Simulation summary

## bare Cu(111), Cl atom (bonded to 3 Cu of the surface) of reacted SiMe2Cl2 (split into C2H6ClSi (on Cu) and Cl (on Cu)), coverage 1.14 per nm²
r2SCAN on r2SCAN+rVV10 geometries results
remark: other products may be lower
Bader charge of Cl (ground state): -0.57 e
Bader charge of Cl (with the core hole, counting its charge): -0.04 e
adsorbate's gain of Bader electrons with the core hole (which overstates the charge transfer): 0.54

## gas-phase reaction Y(OH)3 → Y(OH)2 + OH
CCSD(T)//PBE0-D3(BJ) results
remark: not checked against measurements
bond dissociation enthalpy at 298 K: 516.8 kJ/mol

## clean InN (11-20) facet, reaction Ge (adatom) + In (top layer) → Ge (top layer) + In (adatom) (an adatom's exchange into the top layer), lateral cell area of 1.40 nm²
r2SCAN+rVV10 results
remark: not checked against measurements
reaction energy: -1.38 eV

## Al replacing Ta in the TaN(001) / a-HfO2 / TaN(001) stack with 4.8 O atoms per nm² in excess, interface 1, first electrode layer from the oxide, 5 nitrogen and 1 oxygen neighbours, N = 8.0×10¹³ cm⁻²
DFT-HSE06 results
remark: one site in one model; only its sign was checked against measurements
shift of the electron barrier (positive if the effective work function rises): 0.01 eV

## gaseous (cyclopentadienyl)tris(dimethylamido)titanium (TiCp(NMe2)3), Ti atom (bonded to 3 N and 5 C), isolated molecule
RPBE ΔSCF on r2SCAN+rVV10 geometries results
remark: less sure for a transition metal in a compound
core-level Ti 2p3/2 binding-energy shift (relative to Ti bonded to 4 Cl in gaseous TiCl4): -4.06 eV

## gaseous In(NH2), name: amidoindium
ωB97M-V//ωB97X-D3(BJ) results
change in the cation's energy on relaxing from the neutral's geometry: -0.73 eV

## oxygen vacancy occupied by one hydrogen atom in amorphous InGaZnO4 (quench rate 3 K/ps), charge -1, with H bonded to Zn at 1.78 Å, In at 1.93 Å, Zn at 2.16 Å, and 2.55 Å from the nearest O
DFT-r2SCAN results
remark: a learned potential made the glass; this method's wavenumbers just missed their lab check
highest harmonic wavenumber of H: 1328 cm-1
Bader charge of H: -0.48 e

## Bi-doped rutile TiO2 with 2 Bi replacing Ti and 1 O vacancy per 12 formula units, stress-free Pm cell, most stable ordering found, in the frame of the ideal rutile cell with a ≤ b
DFT-PBEsol results
remark: the same calculation in PBEsol on the r2SCAN+rVV10 structure missed its lab check; the rutile cell is partly reconstructed; the rutile cell can't hold a distortion that may lower it
optical permittivity along a: 6.41
optical permittivity along b: 6.41
optical permittivity along c: 7.10

## reactant complex of the gas-phase oxidative addition Ru(dmbd)(CO)2 + SiH2Cl2 → RuH(SiHCl2)(dmbd)(CO)2, singlet; dmbd: 2,3-dimethylbutadiene
ωB97X-D3(BJ) results
entropy at 298 K and 1 bar relative to the separated reactants: -177.6 J/(mol K)
Ru-Cl distance (additional bond between the two reactants): 2.55 Å
Ru-Cl Mayer bond order (additional bond between the two reactants): 0.35
total Hirshfeld charge on the first reactant's atoms: -0.08 e

## substitutional N at the O site in a-InGaZnO with In:Ga:Zn = 1:4:1, on the site of the oxygen atom that had bonds of 1.82, 1.96 and 2.08 Å to Ga, Zn and In, EF at the bottom of the conduction band, with respect to ½N2 and ½O2
DFT-HSE06 results
remark: a learned potential made the glass; not checked against measurements, and a related check on crystals missed; a single hole may be bound too weakly; one site in one model
formation energy (charge 0): 4.54 eV

## the gas-phase dissociative ionization e⁻ + Mg(OMe) → Mg⁺ + OCH3 + 2 e⁻
ωB97M-V//ωB97X-D3(BJ) results
remark: not checked against measurements
thermochemical threshold energy at 0 K: 9.92 eV

## Y-doped rocksalt Ga0.75Sc0.25N with 2.08% of the cation sites substituted, zero stress, one Ga35Sc12YN48 special quasirandom structure (SQS)
DFT-r2SCAN results
remark: the same calculation in HSE06 missed its lab check
computed band gap (counting any defect levels): 1.87 eV

## CH3NC(CH3)NC* → CH2NC(CH3)NC* + H* on Ni(111)
optB88-vdW//rev-vdW-DF2 results
remark: the same calculation in rev-vdW-DF2 missed its lab check
activation barrier from the adsorbed reactant: 0.89 eV

## hexagonal HfBeSi (space group P6_3/mmc), r2SCAN lattice parameters and atomic positions
DFT-PBEsol results
ballistic conductance per area (across the (0001) plane): 0.195 ×10¹⁵ S/m²
ballistic conductance per area (across the (10-10) plane): 0.185 ×10¹⁵ S/m²
ballistic conductance per area (across the (11-20) plane): 0.183 ×10¹⁵ S/m²
ballistic conductance per area (across the (10-11) plane): 0.188 ×10¹⁵ S/m²

## gas-phase dissociative ionization e⁻ + TiCl4(NCMe) → TiCl3(NCMe) + Cl⁺ + 2 e⁻, NCMe: acetonitrile
r2SCAN-D4//ωB97X-D3(BJ) results
remark: not checked against measurements
thermochemical threshold energy at 0 K: 16.49 eV

## α-BeO, carbon on the oxygen site, using elemental reference phases for the atomic chemical potentials
r2SCAN with HSE06 band edges results
remark: not checked against measurements
formation energy with Fermi level in mid gap: 10.37 eV
most stable charge with Fermi level in mid gap: -1 e

## gas-phase dissociative ionization e⁻ + n-C3F7OCH3 → C2F5⁺ + CH3OCF2 + 2 e⁻, parent molecule: heptafluoropropyl methyl ether
PBE0-D3(BJ)//ωB97X-D3(BJ) results
thermochemical threshold energy at 0 K: 12.93 eV

## Ru(cyclo[CCHCHCHCHCH])(chd) adsorbed on Ru(0001) precovered with 2.5 CN per nm², 1.59 nm² cell, chd: 1,3-cyclohexadiene
rev-vdW-DF2 results
remark: this method missed its lab check on clean surfaces
formation energy (against Ru(s), CH4(g) and H2(g)): 9.43 eV
change in adsorption energy from the clean surface (positive if weaker): -0.72 eV

## the reaction Ti(CH3CH(CH3)O)2* → Ti(CH3CH(CH3)O)(CH3C(CH3)O)* + H* on Si-terminated C54-TiSi2(111)
harmonic transition-state theory on r2SCAN+rVV10//rev-vdW-DF2 results
remark: the same calculation in rev-vdW-DF2 missed its lab check on barriers; the barrier may be too low, as DFT didn't follow the whole path
log10 of the forward rate constant in s⁻¹ (200 °C): 2.1
log10 of the forward rate constant in s⁻¹ (300 °C): 4.1
log10 of the forward rate constant in s⁻¹ (400 °C): 5.5
log10 of the backward rate constant in s⁻¹ (300 °C, per site at unit coverages): 6.6

## trigonal HfCu2P2 (space group P-3m1), r2SCAN lattice parameters and atomic positions
PBEsol + Boltzmann transport with a constant mean free path results
remark: the same calculation in r2SCAN missed its lab check; the mean Hall coefficient's sign depends on the scattering that is assumed
ordinary weak-field Hall coefficient at 295 K (negative if electron-like) (field along a): -8.02 ×10⁻¹⁰ m³/C
ordinary weak-field Hall coefficient at 295 K (negative if electron-like) (field along c): 13.4 ×10⁻¹⁰ m³/C
ordinary weak-field Hall coefficient at 295 K (negative if electron-like) (averaged over directions): -0.864 ×10⁻¹⁰ m³/C

## an antiparallel bilayer of SnSe2 in AbC AcB stacking, at -2% biaxial strain, sites lettered from the bottom, anions in capitals
r2SCAN+rVV10 results
remark: not checked against measurements
valence band maximum relative to the vacuum above (at 0.24 of the way from Γ to M): -6.081 eV
share of the valence band maximum on layer 1 from the bottom: 58 %
share of the valence band maximum on layer 2 from the bottom: 42 %
conduction band minimum relative to the vacuum above (at M): -5.217 eV
share of the conduction band minimum on layer 1 from the bottom: 38 %
share of the conduction band minimum on layer 2 from the bottom: 62 %

## gas-phase reaction Te(tBu)2 + NH3 → Te(tBu)(NH2) + isobutane
PBE0-D3(BJ) results
magnitude of the transition state's imaginary frequency: 1296 cm-1
N-H distance in the transition state (breaking bond): 1.172 Å
Te-C distance in the transition state (breaking bond): 2.797 Å
C-H distance in the transition state (forming bond): 1.579 Å
Te-N distance in the transition state (forming bond): 2.168 Å

## F atom adsorbed on the clean Re(0001) surface, areal density of adsorbates: 0.95 nm⁻²
r2SCAN+rVV10 results
shortest bond from adsorbate F to surface Re: 2.21 Å

## junction of amorphous HfO2 and amorphous SiO2 between TiN(001) slabs with its oxygen content raised by 1.7 atoms per square nanometer, O atom (bonded to 1 Si at 1.59 Å and 1 Ti at 1.85 Å with an angle of 157°; 2.0 Å into the amorphous SiO2 from the electrode's outer plane) in a stack
LAK ΔSCF on r2SCAN geometries results
remark: atoms' shifts narrowly missed their lab check; one small model of the interface; the oxide's binding energies are probably too high
core-level O 1s binding energy (from the Fermi level, calibrated to one measured line): 530.64 eV

## vacancy-compensated Be-doped wurtzite GaN (Be on 18.8% of cation sites, vacancies on 6.25% of N sites), zero stress, one Ga39Be9N45 special quasirandom structure (SQS)
r2SCAN+rVV10 results
density: 5.455 g/cm³
effective polar phonon frequency (perpendicular to c): 577 cm-1
effective polar phonon frequency (along c): 538 cm-1

## Y2CuGe6 (space group Amm2), r2SCAN structure, axes b < a < c
LAK + Boltzmann transport with a constant relaxation time results
remark: the same calculation in r2SCAN missed its lab check on Hall coefficients for a constant mean free path
ordinary weak-field Hall coefficient at 295 K (negative if electron-like) (field along a): 2.81 ×10⁻¹⁰ m³/C
ordinary weak-field Hall coefficient at 295 K (negative if electron-like) (field along b): 8.43 ×10⁻¹⁰ m³/C
ordinary weak-field Hall coefficient at 295 K (negative if electron-like) (field along c): 1.63 ×10⁻¹⁰ m³/C
ordinary weak-field Hall coefficient at 295 K (negative if electron-like) (averaged over directions): 4.29 ×10⁻¹⁰ m³/C

## electron-impact ion-pair formation of Mn⁺ and H⁻ from gas-phase MnH
ωB97M-V//ωB97X-D3(BJ) results
remark: not checked against measurements; a ground state's spin is unsure
thermochemical threshold energy at 0 K: 8.24 eV

## cubic Mo3Al (space group Pm-3n), isolated 0.46 nm thick (111) slab, 7-atomic-layer slab, Al termination on both surfaces, 300 K, current ∥ [1-21]
RPBE on rescaled r2SCAN geometries results
remark: not checked against measurements
ballistic conductance per width: 2.47 G₀/nm
ballistic conductance per cross-sectional area: 0.408 ×10¹⁵ S/m²
ratio to the bulk's ballistic conductance per area: 0.800
ratio to the bulk's conductivity (at the same constant relaxation time): 0.309

## gas-phase dissociative ionization e⁻ + n-C4H10 → nPr⁺ (rearranged) + CH3 + 2 e⁻, parent molecule: butane
B2GP-PLYP-D3(BJ)//ωB97X-D3(BJ) results
remark: this method's mean absolute error is over its lab check's limit
thermochemical threshold energy at 0 K: 10.84 eV

## O-covered Ir(111) (0.25 ML, fcc sites, 2×2), surface Ir atom (bonded to 9 Ir, and to O of the adsorbate; 1.2 Å below the adsorbate-free surface's top heavy atom) beside reacted AlMe2(OiPr) (split into C4H10AlO (on Ir and O) and CH3 (on O)), adsorbed at an areal density of 0.98/nm²
r2SCAN ΔSCF on r2SCAN+rVV10 geometries results
remark: its lab check passed, but had no case like this; other products may be lower
core-level Ir 4f7/2 binding energy (from the Fermi level, calibrated to one measured line): 60.78 eV
core-level Ir 4f7/2 binding-energy shift (relative to the substrate's own line): -0.02 eV
initial-state part of the Ir 4f7/2 shift (relative to the substrate's own line): -0.04 eV
final-state (screening) part of the Ir 4f7/2 shift (relative to the substrate's own line): 0.02 eV

## CH3CHCH adsorbed on Ru/Si-terminated CsCl-type RuSi(110)
rev-vdW-DF2 results
shortest bond from adsorbate C to surface Si: 1.86 Å
shortest bond from adsorbate C to surface Ru: 2.22 Å
shortest bond from adsorbate H to surface Ru: 1.94 Å
longest C-H bond length within the adsorbate: 1.16 Å
longest C-C bond length within the adsorbate: 1.51 Å

## gaseous TeOBr⁺, singlet, cation of: bromooxotellurium
ωB97X-D3(BJ) results
harmonic wavenumber (mode 1 of 3 in ascending order): 206 cm-1
harmonic wavenumber (mode 2 of 3 in ascending order): 327 cm-1
harmonic wavenumber (mode 3 of 3 in ascending order): 986 cm-1